Computed values

S2Se [C2], -1% biaxial strain in the (010) plane / PBE+D3(BJ) / elastic strain energy: 0.986 meV per atom / mean biaxial stress (tension positive): -0.672 GPa
CdHgSe2 [P3m1], -1.5% biaxial strain in the (11-20) plane / PBE+D3 / elastic strain energy: 2.045 meV per atom / mean biaxial stress (tension positive): -0.729 GPa
GeSi5W3 [Fmm2], -1% uniaxial strain along [001] / DFT (PBE) / elastic strain energy: 2.069 meV per atom / axial stress under uniaxial loading (tensile positive): -4.774 GPa
Au4LaO8Rb [I-4], -1.2% biaxial strain in the (001) plane / DFT (PBEsol) / elastic strain energy: 2.132 meV per atom / mean biaxial stress (tension positive): -1.732 GPa
Si3Sn [R3m], +4.5% biaxial strain in the (0001) plane, other dimensions held / SevenNet-0 (machine-learned potential) / elastic strain energy: 40.17 meV per atom / mean biaxial stress (tension positive): 5.395 GPa
IrCu3Al8 [C222], +3% biaxial strain in the (001) plane / MACE-MPA-0 (machine-learned potential) / elastic strain energy: 15.58 meV per atom / mean biaxial stress (tension positive): 5.070 GPa
β′-AgZn [Pm-3m], +2% uniaxial strain along [111], other dimensions held / PET-OMat-S (machine-learned potential) / elastic strain energy: 2.903 meV per atom / axial stress under uniaxial loading (tensile positive): 2.768 GPa
Sc2InN3 [P-3m1], +1% biaxial strain in the (0001) plane / DFT (LDA) / elastic strain energy: 3.324 meV per atom / mean biaxial stress (tension positive): 4.675 GPa
Ge5Si3 [Pmm2], +1.5% biaxial strain in the (100) plane / GFN1-xTB (tight binding) / elastic strain energy: 4.577 meV per atom / mean biaxial stress (tension positive): 2.047 GPa
O8P4Zr7 [P-1], +0.5% uniaxial strain along [010] / SevenNet-0 (machine-learned potential) / elastic strain energy: 0.071 meV per atom / axial stress under uniaxial loading (tensile positive): 0.272 GPa
AuGe2SbTe5 [P3m1], -2% biaxial strain in the (0001) plane / PET-OMat-S (machine-learned potential) / elastic strain energy: 3.697 meV per atom / mean biaxial stress (tension positive): -1.105 GPa
Hf4TiCN4 [R3m], -4.5% biaxial strain in the (10-10) plane, other dimensions held / SevenNet-0 (machine-learned potential) / elastic strain energy: 99.06 meV per atom / mean biaxial stress (tension positive): -35.25 GPa
CGeSi2 [R3m], +1% uniaxial strain along [0001], other dimensions held / MACE-MPA-0 (machine-learned potential) (remark: doubtful: it relaxed to a cell whose proportions differ from the given one's by over 8%) / elastic strain energy: 1.007 meV per atom / axial stress under uniaxial loading (tensile positive): 2.103 GPa
N6NbTa5 [Cm], +3% uniaxial strain along [100] / PET-MAD-S 1.6 (machine-learned potential) / elastic strain energy: 12.14 meV per atom / axial stress under uniaxial loading (tensile positive): 11.31 GPa
AlGa6InN8 [Pm], -1% biaxial strain in the (010) plane / PET-OMat-S (machine-learned potential) / elastic strain energy: 2.660 meV per atom / mean biaxial stress (tension positive): -3.513 GPa
Al2GaP3 [Cm], +4.5% uniaxial strain along [001] / GFN1-xTB (tight binding) / elastic strain energy: 16.94 meV per atom / axial stress under uniaxial loading (tensile positive): 5.391 GPa
MnRb2Te2 [Ibam], +1.5% shear strain between [001] and [100] / MACE-MPA-0 (machine-learned potential) / elastic strain energy: 0.256 meV per atom / σ_shear: 0.133 GPa
Y2PCl3 [P4/mmm], -1.5% biaxial strain in the (100) plane / MACE-MPA-0 (machine-learned potential) / elastic strain energy: 5.962 meV per atom / mean biaxial stress (tension positive): -2.425 GPa
AlInO6ScY [R3], +3% uniaxial strain along [1-100], other dimensions held / DFT (PBE) / elastic strain energy: 8.992 meV per atom / axial stress under uniaxial loading (tensile positive): 8.104 GPa
Ga4Sb3As [Cm], +2% biaxial strain in the (001) plane, other dimensions held / BLYP+D3 / elastic strain energy: 7.753 meV per atom / mean biaxial stress (tension positive): 2.032 GPa
Al3GaO6 [R3], -2% uniaxial strain along [11-20] / PET-OMAD-S (machine-learned potential) / elastic strain energy: 4.018 meV per atom / axial stress under uniaxial loading (tensile positive): -7.246 GPa
C5GeSi6 [Cm], +4.5% shear strain between [100] and [010] / PET-OMAD-S (machine-learned potential) / elastic strain energy: 7.308 meV per atom / σ_shear: 4.469 GPa
Ge2PbSi [P3m1], -0.75% biaxial strain in the (0001) plane / DFT (r2SCAN) (remark: doubtful: it includes the strain energy of another functional's geometry) / elastic strain energy: -1.151 meV per atom
Ge5Sn [P2/m], +2.4% biaxial strain in the (001) plane / GFN1-xTB (tight binding) / elastic strain energy: 10.19 meV per atom / mean biaxial stress (tension positive): 2.680 GPa